LAK predicts that interstitial F in a stack of monoclinic HfO2(010) between TiN(001) electrodes with 3.7 extra O per nm² (interface 1, 10.7 Å between the defect and the outermost electrode plane, in m-phase HfO2, 9.4·10¹³ cm⁻²) (remark: one site in one model) has a charge state adopted at the electrode's Fermi energy of -1 e, a number of electrons transferred from the defect to the electrode (Bader) of -0.46 and a Bader charge of the F atom of -0.82 e. DFT (r2SCAN) predicts that F on O's site in a stack of monoclinic ZrO2(010) between TiN(001) electrodes with 5.5 more O per nm² (in m-ZrO2, 4.6 Å from the outermost atomic plane of the electrode at interface 1, coordinated by 3 Zr, 9.2×10¹³ cm⁻²) (remark: one site in one model) has a charge state adopted at the electrode's Fermi energy of 1 e, a number of electrons transferred from the defect to the electrode (Bader) of 0.37, a Bader charge of the F atom of -0.81 e and a distance from the F atom to its nearest bonded neighbour, Zr of 2.2 Å.